Crystal  Space group  System  Functional  Isotropic ¹⁷O hyperfine coupling a [MHz]  Axial ¹⁷O hyperfine coupling b (A∥ = a + 2b) [MHz]  Quadrupole coupling eQVzz/h of ¹⁷O [MHz]  Net spin on the atom (in its Voronoi cell) [electrons]
α-quartz silicon dioxide  P3221  pair made of an oxygen-site vacancy and a phosphorus dopant on a silicon site, charge 0, spin 1/2, about C1 symmetry, nucleus: O with 1 P at 1.60 Å and 1 Si at 1.63 Å, 3.13 Å from the atom with the most spin  DD-PBE0 on HSE06 geometries  10.7  -3.22  -7.52  0.012